First-principles data

Compound & Symmetry & Method & Energy of mixing from LaHI2 and ScHI2 in the P63/mmc structure [meV/atom] \\
\hline
orthorhombic La3ScH4I8 & Imm2 & HSE06+D3 & 24.58 \\